Simulation summary

AM05 predicts that ordered Cs0.6Li0.4I in Imm2, #44 (remark: doubtful: it relaxed to a cell whose proportions differ from the given one's by over 8%) has a calculated direct gap E_g,dir of 3.796 eV.

B3LYP gives KSbTe2 in P4mm, #99 an atomic volume of 42.1 Å3/atom.

HSE06 hybrid DFT gives MgAg2TiSe4 in I-4, #82 (+2.25% shear strain between [110] and [001]) a calculated E_gap of 2.00 eV.

DFT (PBEsol) predicts that Na2ScO6Br in R-3, #148 has an elastic Debye temperature θ_D of 631.9 K.

HSE06 hybrid DFT gives Nb3Fe in Fm-3m, #225 (on the lattice of Nb3Ru) an electronic DOS in a window of about ±0.2 eV centered on the Fermi energy of 0.646 states/eV per atom, a spin polarisation of the electronic states near the Fermi level of -33.30 % and a maximum site-projected spin moment of 3.024 Bohr magnetons.

DFT (PBEsol) gives RhF3 in R-3c, #167 (remark: doubtful) an ε_s of 9.3.

WC+SOC predicts that Ti2Rh in I4/mmm (-3% uniaxial strain along [001]) has an electronic DOS in a window of about ±0.2 eV centered on the Fermi energy of 0.540 states/eV per atom and a mean Fermi speed of 3.721 10⁵ m/s.

PET-OMAD-S (machine-learned potential) predicts that Cd5SSeTe3 in R3m, #160 (+1.6% uniaxial strain along [0001], other dimensions held) has an E(ε) − E(0) of 1.834 meV per atom and a uniaxial stress σ (positive in tension) of 1.176 GPa.

HSE06 hybrid DFT predicts that Mg2SnSiAs4 in I-4, #82 (on the lattice of Cd2SnSiAs4) has a calculated direct gap E_g,dir of 1.711 eV.

MACE-MPA-0 (machine-learned potential) gives Ca2YSe3 in C2/m, #12 a largest normal-mode wavenumber at the simulation cell's Brillouin-zone center of 194.6 cm^-1.

r²SCAN+D3(BJ) predicts that HfZr2S2Se4 in P3m1 (+1.5% biaxial strain in the (0001) plane) has an E(ε) − E(0) of 5.049 meV per atom and a direction-averaged in-plane stress σ_ip (positive for tension) of 2.147 GPa.

GFN1-xTB (tight binding) predicts that ordered In0.375Ga0.625P in R3m, #160 has an atomic volume of 23.6 Å3/atom.